Computed values

compound & symmetry & functional & remark & formation energy referenced to the C2/c phases of BaS$_{2}$ and BaSe$_{2}$ [meV/atom] \\
\hline
Ba2SeS3 & P1 & MS2 & doubtful: it includes the strain energy of another functional's geometry & 7.865 \\